Computed values

Formula	Space group	Method	Remark	Highest-frequency Γ mode without LO–TO splitting [cm^-1]
TiWCu2Rh2	Imm2	PET-OMat-S (machine-learned potential)	without LO-TO splitting	391
PbNiFe₂	P4/mmm	DFT-PBEsol	without LO-TO splitting	236
NbGaBa₂O₆	P4/mmm	r²SCAN+D3(BJ)-ATM	without LO-TO splitting	695
GaFeVC	P3̄m1	DFT-r2SCAN	without LO-TO splitting	711